Simulation summary

formula	symmetry	system	functional	remark	result
C2H5 on the (110) surface of molybdenum	-	-	r2SCAN+rVV10//rev-vdW-DF2	the same calculation in rev-vdW-DF2 missed its lab check	formation energy relative to CH4(g) and H2(g) 0.38 eV
cyclo[CH2CH2CH2CHCH] adsorbed on Rh(111)	-	-	detailed balance with unit sticking on r2SCAN+rVV10//rev-vdW-DF2	the same calculation in rev-vdW-DF2 missed its lab check on binding energies; the slab's lower magnetic state isn't used	base-10 logarithm of the desorption rate constant in s⁻¹ at 200 °C -1.2; base-10 logarithm of the desorption rate constant in s⁻¹ at 300 °C 2.1; base-10 logarithm of the desorption rate constant in s⁻¹ at 400 °C 4.3
ZrO2 with the monoclinic P21/c structure and dual cation substitution by Ba (3.12%) and Ta (6.25%)	-	fully relaxed, single Zr29Ta2BaO64 SQS	r2SCAN+rVV10	-	beta angle of the monoclinic unit cell 98.8 degrees; cell volume normalised by the number of cation sites 35.20 Å3
HfN	Fm-3m	Zn migration by the vacancy mechanism, on Hf's site, paired with a vacancy of Hf	RPBE on r2SCAN geometries	the same calculation in r2SCAN missed its lab check	activation energy of diffusion at a fixed vacancy concentration 3.42 eV
cubic TiC	Fm-3m, cubic	vacancy-mediated migration of Pt, C-site substitutional–vacancy pair, vacancy also on the C site	optB86b-vdW on r2SCAN geometries	the same calculation in r2SCAN missed its lab check	activation energy of diffusion at a fixed vacancy concentration 2.52 eV
scission of surface-bound COH into surface-bound OH and a carbon adatom on the Al/Rh termination of RhAl(110)	-	-	harmonic transition-state theory on r2SCAN+rVV10//rev-vdW-DF2	the same calculation in rev-vdW-DF2 missed its lab check on barriers	log10(k_1/s⁻¹), forward step, T = 200 °C 1.7; log10(k_1/s⁻¹), forward step, T = 300 °C 3.7; log10(k_1/s⁻¹), forward step, T = 400 °C 5.0; log10 of the reverse rate constant in s⁻¹ at 300 °C, per site at unit coverages 5.4
beta-Si3N4	P6_3/m, hexagonal	O replacing N, charge -2, spin 1/2, on the N site with 3 Si at a mean 1.74 Å, about C1 symmetry, nucleus: O with 2 Si at 1.65 to 1.68 Å, part of the defect, 1.65 Å from the atom with the most spin	r2SCAN on HSE06 geometries	this charge is never the stable one; in a test radical the isotropic part was over 25% off the all-electron value	isotropic hyperfine interaction with the oxygen-17 nucleus -9.69 MHz; uniaxial hyperfine constant b of the oxygen-17 nucleus (A∥ = a + 2b) -7.77 MHz
non-crystalline InGaZnO4	-	O atom (bonded to 1 Ga and 2 Zn; to 2 Ga and 2 Zn without the defect; 3.12 Å from the defect) at an O vacancy (charge 0; the missing O was bonded to 1 In, 1 Ga and 2 Zn; nearest metals Ga at 1.8 Å, In at 2.3 Å, Zn at 2.5 Å, Zn at 2.5 Å and Zn at 3.2 Å)	DFT-r2SCAN	such values missed their lab check; a learned potential made the glass	C_Q(¹⁷O) -3.96 MHz; quadrupole asymmetry parameter η 0.88